DFT results

Formula, Functional, Shortest Sn-C distance to the leaving ligand in the reactant [Å], Longest Sn-C distance to the leaving ligand in the reactant [Å], Total Wiberg-Mayer bond order to the leaving ligand, Relaxed force constant of the bond that breaks [N/m], Bader charge on the leaving ligand in the reactant [e], Electronic dissociation energy to unrelaxed fragments [kJ/mol]
gas-phase reaction SnCpCl3 → SnCl3 + Cp, PBE0-D3(BJ), 2.167, 3.588, 0.89, 178, -0.26, 260